{"compound": "Ca2CuTcO6", "space_group": "P21/c, monoclinic", "method": "r2SCAN+U", "field gradient Vzz (Ca) [×10²¹ V/m²]": -2.43, "field gradient's asymmetry (Ca)": 0.72, "quadrupole coupling size (Ca) [MHz]": 2.40, "highest NQR line (Ca) [MHz]": 0.485, "field gradient Vzz (Cu) [×10²¹ V/m²]": 14.3, "field gradient's asymmetry (Cu)": 0.92}
{"compound": "BaHfSe3", "space_group": "Cmcm, orthorhombic", "method": "r2SCAN+rVV10", "field gradient Vzz (Ba) [×10²¹ V/m²]": -5.20, "field gradient's asymmetry (Ba)": 0.94, "quadrupole coupling size (Ba) [MHz]": 29.7, "highest NQR line (Ba) [MHz]": 16.9, "field gradient Vzz (Hf) [×10²¹ V/m²]": -8.68, "field gradient's asymmetry (Hf)": 0.63}
{"compound": "HfPSe", "space_group": "Immm, orthorhombic", "method": "DFT (r2SCAN)", "field gradient Vzz (Hf) [×10²¹ V/m²]": -6.95, "field gradient's asymmetry (Hf)": 0.47, "quadrupole coupling size (Hf) [MHz]": 566, "highest NQR line (Hf) [MHz]": 118, "field gradient Vzz (P) [×10²¹ V/m²]": 9.07, "field gradient's asymmetry (P)": 0.39}
{"compound": "Ca2Pd3Au3", "space_group": "Pmmm, orthorhombic", "method": "DFT (r2SCAN)", "field gradient Vzz (Ca) [×10²¹ V/m²]": 0.15, "field gradient's asymmetry (Ca)": 0.28, "quadrupole coupling size (Ca) [MHz]": 0.151, "highest NQR line (Ca) [MHz]": 0.032}
{"compound": "Li2PtP2", "space_group": "P4/mbm, tetragonal", "method": "DFT (r2SCAN)", "field gradient Vzz (Li) [×10²¹ V/m²]": -0.01, "field gradient Vzz (P) [×10²¹ V/m²]": -7.73, "field gradient's asymmetry (P)": 0.96}
{"compound": "Cs2SeOF4", "space_group": "Cmcm", "method": "DFT (r2SCAN)", "field gradient Vzz (F) [×10²¹ V/m²]": 11.7, "field gradient's asymmetry (F)": 0.15}
{"compound": "CrPSe", "space_group": "P213, cubic", "method": "DFT (r2SCAN)", "field gradient Vzz (Cr) [×10²¹ V/m²]": -0.137, "field gradient's asymmetry (Cr)": 0.00, "quadrupole coupling size (Cr) [MHz]": 0.496, "highest NQR line (Cr) [MHz]": 0.248, "field gradient Vzz (P) [×10²¹ V/m²]": 13.5, "field gradient's asymmetry (P)": 0.00}
{"compound": "BaYPd2In4", "space_group": "Amm2, orthorhombic", "method": "DFT (r2SCAN)", "field gradient Vzz (Ba) [×10²¹ V/m²]": -3.15, "field gradient's asymmetry (Ba)": 0.93, "quadrupole coupling size (Ba) [MHz]": 18.0, "highest NQR line (Ba) [MHz]": 10.2, "field gradient Vzz (Y) [×10²¹ V/m²]": 8.34, "field gradient's asymmetry (Y)": 0.71}